Task: estimate the DFT (r2SCAN) result for CaNi2Al (space group Pmma).
Answer: formation energy -0.3 eV per atom

Task: estimate the r²SCAN+rVV10 result for cubic La3 O1 Zn1 (space group Pm-3m).
Answer: formation energy -1.4 eV per atom